Simulation summary

an H interstitial defect near the Al<sub>2</sub>SiO<sub>5</sub>–GaN(0001) interface (2.5 Å into the amorphous Al2SiO5 from interface 1, the Ga face, (0001), of GaN against Al2SiO5, bonded to 1 O at charge +1, bonded to 1 Al + 1 Si at charge -1) was studied in DFT-HSE06 (remark: one site in one model), where its net spin moment (charge state 0) equals 1 μB, its intrinsic atomic orbital (IAO) charge of the H atom (charge state 0) equals 0.04 e and its largest Hirshfeld spin of one atom, on H (charge state 0) equals 0.55 μB.
Within DFT-HSE06, interstitial H near the interface of SiO2 on 4H-SiC(1-100) (1.8 Å into the 4H-SiC from interface 2, bonded to 1 Si at charge +1, bonded to 1 Si at charge -1) (remark: one site in one model; the defect moves or rebonds away from this site) is found to have a net spin moment (charge state +1) of 0.00 μB, a length of the H atom's shortest bond, to Si (charge state +1) of 1.456 Å and an intrinsic atomic orbital (IAO) charge of the H atom (charge state +1) of -0.17 e.
Within DFT-HSE06, V_O–2F complex near the interface of m-HfO<sub>2</sub>(001) on a-SiO<sub>2</sub> (z = 0.6 Å into amorphous SiO<sub>2</sub>, with z = 0 at interface 1) (remark: one site in one model) is found to have a net spin moment (charge state +1) of 1 μB and a largest Hirshfeld spin of one atom, on O (charge state +1) of 0.53 μB.
Within DFT-r2SCAN, a single Rh impurity atom in glassy SiOₓ with x = 1.5 (net charge +1, mean of the cells) (remark: the glass is a bond-switching model) is found to have a net spin moment (at the start of migration) of 0.0 μB, a distance from Rh to its nearest atom (at the start of migration) of 2.17 Å and a strain energy of the glass (at the start of migration) of 5.10 eV.